Compound & Space group & Case & Method & Result \\
\hline
Pd$_8$AuSi$_2$ & Immm & 197Au nuclear gamma resonance (NGR) spectrum & r²SCAN & quadrupole splitting (Au) 0.26 mm/s; field gradient Vzz (Au) 2.49 ×10²¹ V/m²; field gradient's asymmetry (Au) 0.09 \\
Co3Ir & Pmmm & 193Ir Mössbauer spectrum & r²SCAN & quadrupole splitting (Ir) -1.76 mm/s; field gradient Vzz (Ir) -10.3 ×10²¹ V/m²; field gradient's asymmetry (Ir) 0.81 \\
Ba$_2$AuAl$_4$Si$_3$ & P-4m2 & 197Au nuclear gamma resonance (NGR) spectrum & r²SCAN & quadrupole splitting (Au) -2.63 mm/s; field gradient Vzz (Au) -24.8 ×10²¹ V/m²; field gradient's asymmetry (Au) 0.00 \\
Y$_3$Au$_2$Zn$_4$ & C2/m & 197Au nuclear gamma resonance (NGR) spectrum & r²SCAN & quadrupole splitting (Au) 4.24 mm/s; field gradient Vzz (Au) 39.9 ×10²¹ V/m²; field gradient's asymmetry (Au) 0.01 \\
La$_2$Co$_3$IrSi$_4$ & P-4m2 & 193Ir nuclear gamma resonance (NGR) spectrum & r²SCAN & quadrupole splitting (Ir) -0.73 mm/s; field gradient Vzz (Ir) -4.15 ×10²¹ V/m²; field gradient's asymmetry (Ir) 0.94 \\
SrLa$_2$Ir & R-3m & 193Ir nuclear gamma resonance (NGR) spectrum & r²SCAN & quadrupole splitting (Ir) -0.55 mm/s; field gradient Vzz (Ir) -3.56 ×10²¹ V/m²; field gradient's asymmetry (Ir) 0.00 \\
Cu$_2$Au & Pnma & 197Au nuclear gamma resonance (NGR) spectrum & r²SCAN & quadrupole splitting (Au) 0.27 mm/s \\
ScAuGa & Pnma & 197Au nuclear gamma resonance (NGR) spectrum & r²SCAN & quadrupole splitting (Au) 2.07 mm/s; field gradient Vzz (Au) 19.5 ×10²¹ V/m²; field gradient's asymmetry (Au) 0.02 \\